Relaxed structures from a DFT study of Pd at the Σ7 (321)[-111] symmetric tilt grain boundary in bcc Mo

They can include metastable forms and reference structures, such as a clean host or a free molecule. Learned potentials proposed many of the starting structures, and made any amorphous part.

A periodic cell (Mo149Pd), relaxed in r2SCAN with the first 20 atoms held:
150
Lattice="7.2764 6.8065 0 -6.3669 6.8065 0 0 0 25.7458" pbc="T T T"
Mo -0.894 1.156 0.536
Mo -4.533 7.961 0.536
Mo -1.804 7.962 0.536
Mo 0.925 7.962 0.536
Mo 3.654 7.962 0.536
Mo -1.869 3.673 0.943
Mo 0.859 3.672 0.943
Mo 3.588 3.673 0.943
Mo -0.05 10.479 0.943
Mo 2.678 10.479 0.943
Mo 0.036 1.312 23.963
Mo -3.602 8.119 23.963
Mo -0.873 8.119 23.963
Mo 1.855 8.119 23.963
Mo 4.584 8.119 23.963
Mo -2.767 5.698 24.999
Mo -0.039 5.698 24.999
Mo 2.69 5.698 24.999
Mo 5.419 5.698 24.999
Mo 1.78 12.504 24.999
Mo -5.474 5.999 2.047
Mo -2.745 5.999 2.045
Mo -0.016 6 2.046
Mo 2.714 6 2.045
Mo 5.441 5.999 2.046
Mo -0.02 1.687 2.9
Mo -3.658 8.494 2.898
Mo -0.93 8.494 2.899
Mo 1.799 8.494 2.899
Mo 4.527 8.494 2.9
Mo -3.649 4.073 3.639
Mo -0.92 4.073 3.638
Mo 1.81 4.073 3.638
Mo -1.828 10.879 3.638
Mo 0.899 10.879 3.64
Mo -4.58 6.507 4.54
Mo -1.849 6.508 4.539
Mo 0.879 6.508 4.538
Mo 3.608 6.508 4.542
Mo 6.336 6.508 4.542
Mo -1.85 2.142 5.377
Mo 0.881 2.141 5.373
Mo -2.756 8.948 5.376
Mo -0.026 8.95 5.378
Mo 2.699 8.949 5.379
Mo -2.751 4.561 6.193
Mo -0.017 4.561 6.194
Mo 2.714 4.561 6.191
Mo -0.929 11.367 6.195
Mo 1.796 11.368 6.198
Mo -0.026 0.196 7.055
Mo -3.661 7.002 7.051
Mo -0.93 7.002 7.051
Mo 1.799 7.005 7.056
Mo 4.524 7.002 7.057
Mo -0.936 2.624 7.919
Mo 1.795 2.624 7.914
Mo -1.839 9.434 7.922
Mo 0.884 9.431 7.928
Mo 3.61 9.427 7.928
Mo -4.57 5.036 8.704
Mo -1.831 5.039 8.696
Mo 0.893 5.032 8.684
Mo 3.622 5.035 8.716
Mo -0.029 11.84 8.722
Mo -5.473 7.499 9.561
Mo -2.738 7.509 9.555
Mo -0.009 7.508 9.572
Mo 2.707 7.488 9.577
Mo 5.437 7.495 9.576
Mo -2.735 3.075 10.522
Mo -0.014 3.075 10.521
Mo 2.714 3.078 10.507
Mo -0.917 9.885 10.555
Mo 1.817 9.879 10.555
Mo -3.672 5.49 11.087
Mo -0.956 5.487 11.085
Mo 1.738 5.487 11.085
Mo 4.46 5.491 11.131
Mo 0.86 12.299 11.106
Mo -0.862 1.134 12.123
Mo -4.528 7.923 12.1
Mo -1.788 7.922 12.128
Mo 0.974 7.894 12.146
Mo 3.732 7.949 12.174
Mo -2.769 5.684 13.413
Mo -0.063 5.658 13.414
Pd 2.72 5.66 13.425
Mo 5.496 5.674 13.403
Mo 1.84 12.48 13.409
Mo -2.591 9.929 13.695
Mo -1.735 3.171 13.815
Mo 1 3.204 13.801
Mo 0.075 9.943 13.795
Mo 2.799 9.953 13.819
Mo -1.793 7.629 14.915
Mo 0.962 7.601 14.897
Mo 6.401 7.645 14.908
Mo -4.522 7.659 14.906
Mo 3.705 7.665 14.898
Mo 4.536 5.147 15.718
Mo -3.611 5.131 15.772
Mo -0.892 5.127 15.776
Mo 1.813 5.121 15.79
Mo 0.931 11.939 15.754
Mo 0.006 2.743 16.509
Mo 2.739 2.762 16.502
Mo -0.893 9.55 16.479
Mo 1.832 9.55 16.5
Mo 4.558 9.553 16.525
Mo -5.426 7.114 17.405
Mo -2.703 7.122 17.409
Mo 0.031 7.118 17.4
Mo 2.756 7.105 17.404
Mo 5.488 7.108 17.399
Mo -1.794 4.672 18.246
Mo 3.667 4.67 18.234
Mo 0.014 11.479 18.223
Mo 2.748 11.479 18.244
Mo 0.929 4.665 18.266
Mo -0.897 2.247 19.064
Mo 1.834 2.25 19.062
Mo -1.803 9.059 19.056
Mo 0.921 9.056 19.057
Mo 3.651 9.052 19.056
Mo -3.622 6.612 19.919
Mo -0.895 6.612 19.921
Mo 1.839 6.613 19.916
Mo 4.567 6.609 19.918
Mo 0.926 13.417 19.917
Mo -2.714 4.18 20.791
Mo 0.018 4.181 20.789
Mo 2.75 4.18 20.79
Mo -0.891 10.987 20.787
Mo 1.833 10.987 20.784
Mo 0.918 1.768 21.573
Mo -2.72 8.577 21.57
Mo 0.008 8.576 21.569
Mo 2.736 8.576 21.57
Mo 5.465 8.575 21.57
Mo -4.546 6.105 22.434
Mo -1.817 6.105 22.433
Mo 0.912 6.105 22.435
Mo 3.64 6.105 22.432
Mo 6.369 6.105 22.433
Mo -0.915 3.727 23.405
Mo 1.814 3.728 23.403
Mo -1.825 10.533 23.404
Mo 0.902 10.534 23.403
Mo 3.631 10.533 23.401

A periodic cell (Mo149Pd), relaxed in r2SCAN with the first 20 atoms held:
150
Lattice="7.2764 6.8065 0 -6.3669 6.8065 0 0 0 25.7458" pbc="T T T"
Mo -0.894 1.156 0.536
Mo -4.533 7.961 0.536
Mo -1.804 7.962 0.536
Mo 0.925 7.962 0.536
Mo 3.654 7.962 0.536
Mo -1.869 3.673 0.943
Mo 0.859 3.672 0.943
Mo 3.588 3.673 0.943
Mo -0.05 10.479 0.943
Mo 2.678 10.479 0.943
Mo 0.036 1.312 23.963
Mo -3.602 8.119 23.963
Mo -0.873 8.119 23.963
Mo 1.855 8.119 23.963
Mo 4.584 8.119 23.963
Mo -2.767 5.698 24.999
Mo -0.039 5.698 24.999
Mo 2.69 5.698 24.999
Mo 5.419 5.698 24.999
Mo 1.78 12.504 24.999
Mo -5.483 6.007 2.047
Mo -2.755 6.007 2.047
Mo -0.027 6.007 2.044
Mo 2.705 6.009 2.044
Mo 5.431 6.007 2.047
Mo -0.031 1.7 2.898
Mo -3.669 8.504 2.897
Mo -0.939 8.509 2.898
Mo 1.79 8.508 2.899
Mo 4.519 8.509 2.897
Mo -3.662 4.089 3.642
Mo -0.933 4.089 3.636
Mo 1.798 4.086 3.632
Mo -1.837 10.894 3.636
Mo 0.89 10.895 3.639
Mo -4.592 6.526 4.541
Mo -1.864 6.526 4.54
Mo 0.866 6.529 4.539
Mo 3.595 6.529 4.54
Mo 6.324 6.526 4.542
Mo -1.863 2.162 5.38
Mo 0.866 2.165 5.376
Mo -2.772 8.972 5.377
Mo -0.045 8.976 5.377
Mo 2.686 8.974 5.378
Mo -2.768 4.59 6.195
Mo -0.034 4.588 6.186
Mo 2.694 4.585 6.17
Mo -0.94 11.391 6.191
Mo 1.771 11.396 6.212
Mo 1.775 7.046 7.049
Mo -0.038 0.217 7.056
Mo -3.679 7.032 7.055
Mo -0.951 7.043 7.053
Mo 4.509 7.03 7.054
Mo 1.769 2.649 7.923
Mo -0.952 2.657 7.912
Mo -1.862 9.473 7.929
Mo 0.873 9.465 7.939
Mo 3.594 9.463 7.928
Mo 3.555 5.041 8.627
Mo -4.594 5.073 8.717
Mo -1.848 5.065 8.692
Mo 0.869 5.062 8.677
Mo -0.077 11.885 8.747
Mo -0.035 7.549 9.564
Mo 2.724 7.518 9.569
Mo -5.474 7.558 9.574
Mo -2.758 7.565 9.568
Mo 5.46 7.57 9.563
Mo -2.755 3.112 10.531
Mo -0.006 3.113 10.546
Mo 2.738 3.159 10.573
Mo -0.89 9.891 10.603
Mo 1.799 9.921 10.55
Pd 4.412 5.566 11.03
Mo -3.673 5.533 11.083
Mo -0.992 5.524 11.075
Mo 1.687 5.541 11.05
Mo 0.855 12.332 11.118
Mo -0.909 1.118 12.12
Mo -4.526 7.935 12.131
Mo -1.789 7.934 12.139
Mo 0.958 7.915 12.127
Mo 3.646 7.977 12.134
Mo 2.772 5.615 13.33
Mo 5.51 5.55 13.374
Mo -2.744 5.65 13.407
Mo 0.008 5.638 13.386
Mo 1.841 12.452 13.412
Mo -1.755 3.133 13.823
Mo 0.965 3.115 13.819
Mo -2.681 9.913 13.842
Mo 0.058 9.933 13.827
Mo 2.807 9.931 13.84
Mo -4.518 7.595 14.923
Mo -1.779 7.59 14.922
Mo 0.957 7.578 14.903
Mo 3.677 7.575 14.892
Mo 6.392 7.573 14.895
Mo 1.857 5.1 15.734
Mo 4.591 5.099 15.72
Mo -3.6 5.101 15.775
Mo -0.875 5.098 15.76
Mo 0.949 11.906 15.772
Mo 0.022 2.713 16.505
Mo 2.754 2.716 16.513
Mo -0.88 9.516 16.508
Mo 1.845 9.512 16.506
Mo 4.574 9.513 16.505
Mo -5.42 7.086 17.408
Mo -2.688 7.084 17.411
Mo 0.046 7.078 17.405
Mo 2.776 7.075 17.393
Mo 5.498 7.08 17.398
Mo -1.779 4.641 18.242
Mo 0.947 4.643 18.236
Mo 3.672 4.643 18.238
Mo 0.032 11.449 18.238
Mo 2.767 11.447 18.244
Mo -0.885 2.225 19.06
Mo 1.843 2.225 19.062
Mo -1.793 9.032 19.062
Mo 0.938 9.029 19.058
Mo 3.664 9.029 19.058
Mo -3.612 6.591 19.921
Mo -0.882 6.591 19.919
Mo 1.846 6.59 19.919
Mo 4.574 6.591 19.917
Mo 0.934 13.397 19.92
Mo -2.703 4.164 20.789
Mo 0.027 4.164 20.789
Mo 2.755 4.164 20.784
Mo -0.884 10.97 20.788
Mo 1.844 10.97 20.789
Mo 0.924 1.756 21.57
Mo -2.714 8.562 21.57
Mo 0.015 8.561 21.57
Mo 2.743 8.561 21.57
Mo 5.471 8.56 21.57
Mo -4.54 6.096 22.435
Mo -1.811 6.096 22.435
Mo 0.918 6.096 22.434
Mo 3.645 6.095 22.434
Mo 6.374 6.096 22.434
Mo -0.911 3.723 23.406
Mo 1.816 3.723 23.408
Mo -1.822 10.53 23.402
Mo 0.907 10.529 23.406
Mo 3.636 10.529 23.407

A periodic cell (Mo149Pd), relaxed in r2SCAN with the first 20 atoms held:
150
Lattice="7.2764 6.8065 0 -6.3669 6.8065 0 0 0 25.7458" pbc="T T T"
Mo -0.894 1.156 0.536
Mo -4.533 7.961 0.536
Mo -1.804 7.962 0.536
Mo 0.925 7.962 0.536
Mo 3.654 7.962 0.536
Mo -1.869 3.673 0.943
Mo 0.859 3.672 0.943
Mo 3.588 3.673 0.943
Mo -0.05 10.479 0.943
Mo 2.678 10.479 0.943
Mo 0.036 1.312 23.963
Mo -3.602 8.119 23.963
Mo -0.873 8.119 23.963
Mo 1.855 8.119 23.963
Mo 4.584 8.119 23.963
Mo -2.767 5.698 24.999
Mo -0.039 5.698 24.999
Mo 2.69 5.698 24.999
Mo 5.419 5.698 24.999
Mo 1.78 12.504 24.999
Mo -5.468 5.995 2.045
Mo -2.739 5.994 2.043
Mo -0.012 5.994 2.045
Mo 2.717 5.994 2.044
Mo 5.445 5.994 2.044
Mo -0.014 1.68 2.899
Mo -3.652 8.486 2.899
Mo -0.925 8.484 2.9
Mo 1.804 8.485 2.899
Mo 4.533 8.486 2.898
Mo -3.641 4.064 3.636
Mo -0.912 4.065 3.639
Mo 1.816 4.064 3.639
Mo -1.823 10.87 3.639
Mo 0.904 10.87 3.638
Mo -4.567 6.496 4.538
Mo -1.84 6.497 4.542
Mo 0.888 6.497 4.542
Mo 3.614 6.497 4.543
Mo 6.344 6.498 4.537
Mo -1.837 2.131 5.374
Mo 0.892 2.128 5.377
Mo -2.747 8.936 5.381
Mo -0.019 8.936 5.377
Mo 2.71 8.936 5.372
Mo -2.734 4.549 6.197
Mo -0.005 4.548 6.198
Mo 2.718 4.546 6.194
Mo -0.918 11.353 6.194
Mo 1.812 11.356 6.189
Mo 4.535 6.989 7.047
Mo -0.008 0.184 7.052
Mo -3.648 6.987 7.051
Mo -0.916 6.987 7.063
Mo 1.801 6.989 7.064
Mo -0.916 2.61 7.917
Mo 1.814 2.607 7.928
Mo -1.831 9.414 7.928
Mo 0.904 9.409 7.916
Mo 3.627 9.413 7.912
Mo -4.554 5.016 8.698
Mo -1.82 5.019 8.706
Mo 0.915 5.012 8.723
Mo 3.632 5.019 8.704
Mo -0.003 11.838 8.689
Mo -5.453 7.488 9.573
Mo -2.738 7.481 9.563
Mo -0.017 7.484 9.602
Mo 2.734 7.474 9.564
Mo 5.458 7.485 9.562
Mo -2.725 3.057 10.509
Mo 0.011 3.054 10.514
Mo -0.867 9.902 10.467
Mo 1.833 9.877 10.518
Mo 2.763 3.023 10.579
Mo -0.954 5.437 11.097
Mo -3.674 5.474 11.096
Mo 1.789 5.455 11.11
Mo 4.519 5.454 11.104
Mo 0.879 12.279 11.089
Mo -0.877 1.112 12.121
Mo -4.57 7.882 12.13
Mo 1.051 7.938 12.111
Mo 3.694 7.92 12.124
Pd -1.714 7.996 12.157
Mo -2.788 5.687 13.419
Mo 2.709 5.7 13.428
Mo 5.451 5.682 13.417
Mo -0.038 5.777 13.405
Mo 1.78 12.471 13.416
Mo -1.767 3.204 13.789
Mo 0.945 3.191 13.782
Mo 0.044 9.947 13.751
Mo -2.75 10.018 13.819
Mo 2.765 9.977 13.811
Mo -4.552 7.648 14.919
Mo -1.824 7.675 14.88
Mo 0.929 7.658 14.927
Mo 3.657 7.657 14.921
Mo 6.371 7.653 14.912
Mo 4.555 5.141 15.766
Mo -3.621 5.152 15.758
Mo -0.903 5.155 15.756
Mo 1.813 5.154 15.767
Mo 0.917 11.945 15.776
Mo -0.003 2.765 16.501
Mo 2.72 2.765 16.492
Mo -0.918 9.56 16.503
Mo 1.816 9.569 16.506
Mo 4.55 9.571 16.509
Mo -5.442 7.126 17.408
Mo -2.72 7.128 17.407
Mo 0.006 7.131 17.4
Mo 2.748 7.126 17.41
Mo 5.478 7.127 17.409
Mo -1.805 4.683 18.239
Mo 0.92 4.683 18.245
Mo 3.651 4.685 18.241
Mo 0.012 11.487 18.246
Mo 2.742 11.489 18.248
Mo -0.904 2.26 19.062
Mo 1.822 2.261 19.062
Mo -1.817 9.067 19.057
Mo 0.913 9.066 19.062
Mo 3.643 9.068 19.061
Mo -3.628 6.621 19.918
Mo -0.902 6.622 19.919
Mo 1.827 6.622 19.918
Mo 4.557 6.62 19.922
Mo 0.919 13.427 19.923
Mo -2.716 4.189 20.789
Mo 0.011 4.19 20.789
Mo 2.74 4.188 20.788
Mo -0.899 10.994 20.789
Mo 1.832 10.994 20.786
Mo 0.914 1.776 21.57
Mo -2.727 8.582 21.573
Mo 0.002 8.583 21.57
Mo 2.731 8.582 21.571
Mo 5.461 8.583 21.571
Mo -4.548 6.109 22.434
Mo -1.82 6.11 22.432
Mo 0.908 6.109 22.434
Mo 3.637 6.11 22.434
Mo 6.367 6.109 22.434
Mo -0.919 3.73 23.403
Mo 1.81 3.73 23.404
Mo -1.828 10.536 23.402
Mo 0.9 10.536 23.407
Mo 3.629 10.537 23.402

A periodic cell (Mo149Pd), relaxed in r2SCAN with the first 20 atoms held:
150
Lattice="7.2764 6.8065 0 -6.3669 6.8065 0 0 0 25.7458" pbc="T T T"
Mo -0.894 1.156 0.536
Mo -4.533 7.961 0.536
Mo -1.804 7.962 0.536
Mo 0.925 7.962 0.536
Mo 3.654 7.962 0.536
Mo -1.869 3.673 0.943
Mo 0.859 3.672 0.943
Mo 3.588 3.673 0.943
Mo -0.05 10.479 0.943
Mo 2.678 10.479 0.943
Mo 0.036 1.312 23.963
Mo -3.602 8.119 23.963
Mo -0.873 8.119 23.963
Mo 1.855 8.119 23.963
Mo 4.584 8.119 23.963
Mo -2.767 5.698 24.999
Mo -0.039 5.698 24.999
Mo 2.69 5.698 24.999
Mo 5.419 5.698 24.999
Mo 1.78 12.504 24.999
Mo -5.475 5.988 2.046
Mo -2.746 5.988 2.044
Mo -0.018 5.989 2.045
Mo 2.71 5.988 2.046
Mo 5.439 5.988 2.043
Mo -0.022 1.668 2.9
Mo -3.659 8.475 2.901
Mo -0.93 8.474 2.901
Mo 1.798 8.474 2.902
Mo 4.526 8.475 2.901
Mo -3.651 4.053 3.639
Mo -0.923 4.052 3.636
Mo 1.805 4.053 3.638
Mo -1.833 10.859 3.64
Mo 0.896 10.859 3.637
Mo -4.581 6.48 4.541
Mo -1.851 6.481 4.543
Mo 0.876 6.48 4.544
Mo 3.604 6.481 4.543
Mo 6.333 6.481 4.541
Mo -1.853 2.112 5.376
Mo 0.879 2.111 5.378
Mo -2.759 8.918 5.375
Mo -0.032 8.918 5.377
Mo 2.694 8.918 5.378
Mo -2.75 4.526 6.198
Mo -0.025 4.528 6.201
Mo 2.703 4.526 6.199
Mo -0.936 11.332 6.196
Mo 1.795 11.332 6.197
Mo -0.031 0.154 7.048
Mo -3.663 6.961 7.054
Mo -0.936 6.963 7.06
Mo 1.789 6.963 7.061
Mo 4.515 6.964 7.053
Mo -0.938 2.58 7.916
Mo 1.789 2.578 7.914
Mo -1.849 9.384 7.922
Mo 0.876 9.385 7.922
Mo 3.604 9.389 7.918
Mo -4.572 4.992 8.705
Mo -1.839 4.991 8.724
Mo 0.884 4.994 8.724
Mo 3.604 4.992 8.72
Mo -0.036 11.8 8.706
Mo -5.48 7.44 9.557
Mo -2.746 7.439 9.566
Mo -0.021 7.438 9.586
Mo 2.705 7.444 9.576
Mo 5.431 7.453 9.562
Mo -2.751 3.034 10.509
Mo -0.029 3.03 10.503
Mo 2.694 3.021 10.505
Mo -0.94 9.833 10.528
Mo 1.793 9.848 10.512
Mo -3.676 5.434 11.13
Mo 4.478 5.427 11.12
Mo 0.851 12.238 11.095
Mo -0.947 5.421 11.158
Mo 1.761 5.405 11.169
Mo -0.909 1.081 12.103
Mo -4.564 7.867 12.069
Mo -1.821 7.909 12.128
Mo 0.934 7.92 12.116
Mo 3.654 7.906 12.107
Mo -2.813 5.705 13.449
Mo 5.439 5.692 13.43
Mo -2.774 10.091 13.384
Mo 1.761 12.481 13.422
Mo -0.071 5.843 13.489
Mo 2.684 5.79 13.471
Mo -1.778 3.234 13.718
Mo 0.931 3.24 13.671
Mo -0.004 9.943 13.824
Mo 2.756 9.986 13.775
Mo -4.57 7.68 14.849
Pd -1.757 7.808 14.848
Mo 3.696 7.705 14.922
Mo 6.387 7.695 14.897
Mo 1 7.712 14.97
Mo -3.622 5.18 15.778
Mo -0.908 5.165 15.773
Mo 1.839 5.171 15.779
Mo 4.569 5.162 15.774
Mo 0.929 11.982 15.777
Mo 2.778 2.757 16.425
Mo 0.026 2.787 16.482
Mo -0.866 9.631 16.548
Mo 1.847 9.602 16.528
Mo 4.562 9.598 16.507
Mo 2.771 7.147 17.42
Mo -5.419 7.163 17.382
Mo -2.711 7.157 17.416
Mo 0.007 7.159 17.389
Mo 5.501 7.156 17.408
Mo -1.791 4.703 18.244
Mo 0.947 4.694 18.223
Mo 3.668 4.704 18.244
Mo 2.754 11.513 18.247
Mo 0.033 11.528 18.259
Mo 1.84 2.283 19.045
Mo -0.886 2.286 19.054
Mo -1.802 9.089 19.053
Mo 0.934 9.084 19.071
Mo 3.662 9.084 19.07
Mo -3.617 6.641 19.916
Mo -0.886 6.636 19.915
Mo 1.831 6.64 19.91
Mo 4.57 6.64 19.924
Mo 0.936 13.451 19.916
Mo -2.706 4.203 20.783
Mo 0.025 4.201 20.782
Mo 2.748 4.2 20.783
Mo -0.888 11.008 20.787
Mo 1.843 11.011 20.791
Mo 0.921 1.786 21.566
Mo -2.72 8.596 21.563
Mo 0.01 8.595 21.571
Mo 2.741 8.594 21.574
Mo 5.471 8.596 21.572
Mo -4.541 6.118 22.433
Mo -1.813 6.119 22.428
Mo 0.916 6.116 22.43
Mo 3.642 6.118 22.429
Mo 6.372 6.118 22.434
Mo -0.915 3.735 23.396
Mo 1.814 3.734 23.399
Mo -1.825 10.54 23.4
Mo 0.902 10.541 23.4
Mo 3.633 10.542 23.403

A periodic cell (Mo149Pd), relaxed in r2SCAN with the first 20 atoms held:
150
Lattice="7.2764 6.8065 0 -6.3669 6.8065 0 0 0 25.7458" pbc="T T T"
Mo -0.894 1.156 0.536
Mo -4.533 7.961 0.536
Mo -1.804 7.962 0.536
Mo 0.925 7.962 0.536
Mo 3.654 7.962 0.536
Mo -1.869 3.673 0.943
Mo 0.859 3.672 0.943
Mo 3.588 3.673 0.943
Mo -0.05 10.479 0.943
Mo 2.678 10.479 0.943
Mo 0.036 1.312 23.963
Mo -3.602 8.119 23.963
Mo -0.873 8.119 23.963
Mo 1.855 8.119 23.963
Mo 4.584 8.119 23.963
Mo -2.767 5.698 24.999
Mo -0.039 5.698 24.999
Mo 2.69 5.698 24.999
Mo 5.419 5.698 24.999
Mo 1.78 12.504 24.999
Mo -5.473 5.994 2.043
Mo -2.745 5.995 2.043
Mo -0.016 5.994 2.043
Mo 2.714 5.994 2.042
Mo 5.442 5.995 2.043
Mo -0.019 1.68 2.898
Mo -3.657 8.486 2.898
Mo -0.929 8.486 2.897
Mo 1.8 8.486 2.898
Mo 4.529 8.486 2.898
Mo -3.648 4.065 3.635
Mo -0.92 4.065 3.635
Mo 1.809 4.065 3.636
Mo -1.829 10.872 3.636
Mo 0.9 10.872 3.637
Mo -4.576 6.498 4.538
Mo -1.848 6.497 4.538
Mo 0.881 6.498 4.538
Mo 3.609 6.498 4.537
Mo 6.339 6.498 4.538
Mo -1.847 2.131 5.373
Mo 0.883 2.131 5.372
Mo -2.756 8.937 5.372
Mo -0.028 8.938 5.372
Mo 2.701 8.938 5.373
Mo -2.746 4.547 6.193
Mo -0.019 4.548 6.193
Mo 2.711 4.548 6.189
Mo -0.927 11.356 6.191
Mo 1.802 11.354 6.192
Mo -0.021 0.184 7.049
Mo -0.93 6.988 7.049
Mo 1.796 6.99 7.047
Mo 4.526 6.99 7.049
Mo -3.657 6.988 7.051
Mo -0.931 2.606 7.915
Mo 1.798 2.607 7.914
Mo -1.84 9.414 7.914
Mo 0.884 9.417 7.915
Mo 3.615 9.413 7.917
Mo -4.564 5.019 8.704
Mo -1.837 5.016 8.704
Mo 0.894 5.017 8.703
Mo 3.618 5.023 8.697
Mo -0.017 11.828 8.702
Mo -5.464 7.481 9.567
Mo -2.734 7.474 9.567
Mo -0.011 7.476 9.561
Mo 2.709 7.485 9.563
Mo 5.445 7.484 9.565
Mo -2.738 3.047 10.521
Mo -0.013 3.054 10.514
Mo 2.73 3.058 10.501
Mo -0.913 9.872 10.509
Mo 1.81 9.862 10.518
Mo -0.952 5.448 11.106
Mo -3.683 5.455 11.109
Mo 1.769 5.459 11.112
Mo 4.485 5.472 11.088
Mo 0.866 12.277 11.099
Mo -0.892 1.088 12.124
Mo -4.537 7.915 12.102
Mo -1.8 7.884 12.089
Mo 0.911 7.924 12.118
Mo 3.642 7.886 12.122
Mo 5.419 5.608 13.41
Mo -2.754 5.723 13.422
Mo -0.04 5.72 13.432
Mo 2.679 5.727 13.429
Mo 1.787 12.505 13.417
Pd -2.761 9.94 13.522
Mo -1.783 3.159 13.789
Mo 0.82 3.226 13.817
Mo 2.749 9.991 13.793
Mo 0.112 9.941 13.854
Mo 3.647 7.642 14.91
Mo 6.362 7.625 14.905
Mo -4.524 7.707 14.866
Mo -1.798 7.676 14.924
Mo 0.932 7.653 14.939
Mo -0.909 5.147 15.777
Mo 4.548 5.13 15.768
Mo -3.628 5.154 15.764
Mo 1.828 5.151 15.785
Mo 0.93 11.956 15.771
Mo 0.001 2.761 16.496
Mo 2.748 2.765 16.515
Mo -0.893 9.57 16.531
Mo 1.837 9.567 16.523
Mo 4.553 9.566 16.503
Mo -5.432 7.134 17.394
Mo -2.705 7.134 17.398
Mo 0.024 7.126 17.421
Mo 2.758 7.126 17.417
Mo 5.484 7.127 17.404
Mo -1.802 4.683 18.244
Mo 0.929 4.683 18.244
Mo 0.025 11.493 18.245
Mo 2.753 11.495 18.246
Mo 3.662 4.684 18.254
Mo -0.897 2.263 19.059
Mo 1.829 2.262 19.059
Mo -1.805 9.069 19.067
Mo 0.924 9.069 19.068
Mo 3.655 9.067 19.066
Mo -3.623 6.626 19.916
Mo -0.896 6.62 19.924
Mo 1.834 6.622 19.927
Mo 4.566 6.622 19.922
Mo 0.927 13.433 19.92
Mo -2.713 4.19 20.789
Mo 0.016 4.186 20.791
Mo 2.745 4.189 20.789
Mo -0.89 10.996 20.794
Mo 1.836 10.997 20.789
Mo 0.916 1.776 21.573
Mo -2.724 8.585 21.571
Mo 0.007 8.584 21.574
Mo 2.737 8.584 21.575
Mo 5.465 8.583 21.572
Mo -4.545 6.111 22.434
Mo -1.818 6.11 22.433
Mo 0.913 6.11 22.436
Mo 3.641 6.11 22.435
Mo 6.371 6.11 22.435
Mo -0.916 3.73 23.401
Mo 1.812 3.73 23.404
Mo -1.827 10.537 23.403
Mo 0.903 10.537 23.405
Mo 3.631 10.537 23.404
